First-principles data

According to RPBE//rev-vdW-DF2, the reaction SiH3OC(CH3)(CHC(CH3)(O))* → SiH2OC(CH3)(CHC(CH3)(O))* + H* on Co/Si-terminated CoSi(100) (remark: it probably has a faster way to split) has an E_TS relative to the gas-phase reactant of -0.90 eV.
According to optB88-vdW//rev-vdW-DF2, the reaction Mo(CH2CHCH2)Cp(CO)2* → Mo(CH2CHCH2)(CO)2* + (Cp)* on Mo(110) precovered with 1.7 (Cp) per nm² (in-plane cell area 1.75 nm²) (remark: the same calculation in rev-vdW-DF2 missed its lab check on clean surfaces' barriers; a lower path may have been missed; only an estimate, as no saddle converged; DFT didn't follow the whole path) has an E_TS relative to the gas-phase reactant of -2.25 eV.
At the RPBE//rev-vdW-DF2 level, the reaction Ru(C2H5)Cp(CO)2* → Ru(cyclo[CCHCHCHCH])(C2H5)(CO)2* + H* on Ru(0001) precovered with 5.0 C2H5 per nm² (1.59 nm² cell) (remark: the layer rearranges into a higher form than its reference, and a lower one may exist; the search may have missed a lower arrangement of the layer) shows an E_TS relative to the gas-phase reactant of 3.45 eV.
According to r2SCAN+rVV10//rev-vdW-DF2, the reaction Ir(MeCp)(chd)* → Ir(cyclo[CH2CHCHCHCHCH])(MeCp)* + H* on Ir(111) precovered with 1.2 (MeCp) per nm² (1.61 nm² cell, chd: 1,3-cyclohexadiene) (remark: the same calculation in rev-vdW-DF2 missed its lab check on clean surfaces' barriers; any barrier to entering the layer is left out) has an E_TS relative to the gas-phase reactant of -0.69 eV.
At the r2SCAN+rVV10//rev-vdW-DF2 level, the reaction Rh(C2H4)2(Cp)* → Rh(cyclo[CCHCHCHCH])(C2H4)2* + H* on Rh(111) precovered with 12.7 H per nm² (1.57 nm² cell) (remark: the same calculation in rev-vdW-DF2 missed its lab check on clean surfaces' barriers; any barrier to entering the layer is left out; the slab's lower magnetic state isn't used) shows an E_TS relative to the gas-phase reactant of -0.95 eV.
At the rev-vdW-DF2 level, the reaction Al(C2H5)3* → Al(C2H5)2* + C2H5* on Al-terminated θ-CuAl2(001) precovered with 8.2 Cl per nm² (1.46 nm² cell) (remark: this method missed its lab check on clean surfaces' barriers; the surface itself rearranges; any barrier to entering the layer is left out) shows an E_TS relative to the gas-phase reactant of -0.18 eV.
At the RPBE//rev-vdW-DF2 level, the reaction Al(C2H5)2(acac)* → Al(C2H5)(acac)* + C2H5* on Al/Ni-terminated NiAl(110) (acac: acetylacetonate) shows an E_TS relative to the gas-phase reactant of 2.35 eV.
At the RPBE//rev-vdW-DF2 level, Si2H6* dissociation to SiH3SiH2* + H* at the (111) surface of copper (remark: it probably has a faster way to split) shows an E_TS relative to the gas-phase reactant of 0.21 eV.